crystal, space group, system, functional, remark, result
single Ag adatom on clean Si(100)-p(2×2) with buckled dimers, -, unreacted with the surface, DFT (PBEsol), the same calculation in r2SCAN+rVV10 missed its lab check; may include a change of the surface itself, "adatom binding energy Eb, free-atom reference (positive = bound) 2.61 eV"
IrSi, "Pnma, #62", "N_{i}, most stable site, N next to 1 Si and 3 Ir, N taken from N2 gas", RPBE on rescaled r2SCAN geometries, not checked against measurements, dissolution energy neglecting zero-point vibrations 2.11 eV; E_sol incl. r2SCAN ZPE 2.16 eV
bare TiN(100), -, "MoOF4 adsorbed on a full inhibitor layer of butanethiol (bound by BuSH → C4H9S* + ½ H2; 5.6 per nm²), 1.78 nm² cell, gas at 10 Pa", transition-state theory on r2SCAN+rVV10, "not checked against measurements; its electronic state is in doubt; the adsorbed precursor is ionized, so this holds only at about one per cell; the reference layer relaxed to a lower form; with estimated vibrations", "common logarithm of the fraction of sites occupied by the intact molecule at equilibrium at 400 °C, disregarding reactions -7.5"
reaction CpH* → (Cp)* + H* on Mo/N-terminated β-Mo2N(001), -, -, optB88-vdW//rev-vdW-DF2, not checked against measurements, reaction energy at infinite separation of the adsorbed species 0.15 eV